Task: estimate the r²SCAN+rVV10//rev-vdW-DF2 result for CH2 adsorbed on Mo(110) precovered with 1.1 PhMe per nm² (periodic surface cell of 1.75 square nanometres) (remark: the same calculation in rev-vdW-DF2 missed its lab check on clean surfaces).
Answer: E_f (vs. CH4(g), H2(g)) 0.19 eV

Task: estimate the r²SCAN result for vanadium at the coincidence-lattice interface of copper (111) with the nitrogen-terminated (111) face of TiN (solute on the most open Cu site, one per 0.66 nm², 4:3 cell match, 30° rotation, TiN strain -2.4% and -2.4%) (remark: not checked against measurements; an idealized interface, with no sites tried inside the TiN; the two sides sheared, so it depends on the coverage).
Answer: segregation energy relative to a substitutional site in bulk Cu (negative = favorable segregation) -0.04 eV

Task: estimate the HSE06 on r²SCAN geometries result for N substituting for Si at the Si core of a 30° Shockley partial in CSi (F-43m) (Burgers vector 1/6⟨112⟩, line along ⟨110⟩, glide plane (111), core structure: glide set, with its core atoms paired along the line, one defect per 12.3 Å of line) (remark: the same calculation in r2SCAN missed its lab check in Si).
Answer: defect–dislocation binding energy for q = +1, positive for attraction 2.89 eV and defect–dislocation binding energy for q = 0, positive for attraction 3.28 eV

Q: What does r²SCAN with semicore states give for an O atom (bonded to 1 In and 3 Zn at 1.99 to 2.27 Å) in amorphous ternary oxide containing indium and zinc in a mole ratio of 1 to 2 (non-defective cell, melt-quench realization 5) (remark: such values missed their lab check; a learned potential made the glass; the sign means little, as η is near 1)?
A: The nuclear quadrupole coupling constant C_Q of ¹⁷O is -3.75 MHz.